| Formula | System | Functional | Remark | Stable charge with the Fermi level at the VBM of orthorhombic Hf0.5Zr0.5O2 [e] | Stable charge with the Fermi level at the CBM of orthorhombic Hf0.5Zr0.5O2 [e] |
|---|---|---|---|---|---|
| interface-adjacent O vacancy for o-Hf<sub>0.5</sub>Zr<sub>0.5</sub>O<sub>2</sub>(100) on a-SiO<sub>2</sub> | 2-coordinated site (all Si) in amorphous SiO<sub>2</sub>, 2.1 Å away from interface 2 | HISS | one site in one model; shallow levels aren't counted | 2 | 0.00 |